Crystal, Space group, System, Method, Remark, Result
N vacancy with added H near the Al₂O₃/GaN(0001) interface, -, "1.5 Å into the GaN from interface 1, the Ga face, (0001), of GaN against Al2O3", TASK, one site in one model; includes a wider rearrangement of the stack; its depth differs with its charge; the same calculation in HSE06 missed its lab check, transition level above valence band of GaN (0/-2) 3.07 eV
amorphous InGa₃Zn₂O₈ with an amorphous HfO₂ overlayer, -, O atom (bonded to 1 Ga at 1.98 Å and 3 Hf at 2.19 to 2.35 Å; 2.2 Å from the defect's centre; 1.4 Å into the amorphous HfO2 from the interface) at an O vacancy (charge +2; 2.0 Å into the amorphous HfO2 from the interface) in a stack, HSE06 ΔSCF, atoms' shifts narrowly missed their lab check; one small model of the interface, core-level O 1s binding-energy shift (relative to the mean line inside the amorphous HfO2 without the defect) 1.26 eV
AlAs, F-43m, "recoiling As atom, bonded to 4 Al, 144-atom cell at 0 K, kicked along [1 0.08 0.09], 55° from pointing at a bonded neighbour, on a line that passes 1.5 Å from the Al atom 4.5 Å ahead", r²SCAN molecular dynamics, not checked against measurements, "threshold displacement energy (for any lasting damage) 13.7 eV; threshold displacement energy (for a Frenkel pair, not necessarily of the struck atom) 13.7 eV"
"Ir(100) slab, initially bare, with O surface coverage of 13.6 atoms per square nanometre", -, "removal of one surface atom as Ir(g), 1.18 nm² cell", rev-vdW-DF2//r²SCAN+rVV10, not checked against measurements; an upper bound, "removal energy (at the easiest site found, with any ligands taken from the surface) 9.84 eV"